{"formula": "amorphous Ga2O3 (a-Ga2O3)", "case": "Ga atom (neighbours O at 1.88, 1.90, 1.92 and 2.29 Å; nearest metal Ga at 2.63 Å; 2.8 Å from the defect) with the most spin in its sphere at an O vacancy holding one H (charge 0; as H on metal; the missing O was bonded to 3 Ga; nearest metals Ga at 1.7 Å, Ga at 1.9 Å, Ga at 2.1 Å, Ga at 2.8 Å and Ga at 3.1 Å)", "xc": "LAK on r²SCAN geometries", "remark": "not checked against measurements; a learned potential made the glass; the isotropic part lacks core polarization; this form is never the stable one in HSE06", "isotropic hyperfine parameter for ⁶⁹Ga [MHz]": 2517, "smallest-magnitude principal component of the ⁶⁹Ga HFC tensor [MHz]": 2458, "principal ⁶⁹Ga hyperfine coupling constant of intermediate magnitude [MHz]": 2463, "principal ⁶⁹Ga HFCC (largest in magnitude) [MHz]": 2630}
{"formula": "a-InGaZnO4 at a low density of 4.75 g/cm³", "case": "Ga atom (neighbours O at 1.82, 1.83 and 1.88 Å; nearest metal In at 3.12 Å; 1.8 Å from the defect) with the most spin in its sphere at an O vacancy holding one H (charge 0; as H on metal; the missing O was bonded to 2 In and 1 Ga; nearest metals Ga at 1.8 Å, In at 2.2 Å, In at 2.4 Å, Ga at 3.3 Å and Zn at 3.3 Å)", "xc": "HSE06 on r²SCAN geometries", "remark": "not checked against measurements; a learned potential made the glass; it may ionize in a larger cell; this method's Ga and In couplings were 30 to 70% too small in two measured radicals; the isotropic part lacks core polarization; this form is never the stable one in HSE06", "isotropic hyperfine parameter for ⁶⁹Ga [MHz]": 2278, "smallest-magnitude principal component of the ⁶⁹Ga HFC tensor [MHz]": 2223, "principal ⁶⁹Ga hyperfine coupling constant of intermediate magnitude [MHz]": 2225, "principal ⁶⁹Ga HFCC (largest in magnitude) [MHz]": 2386}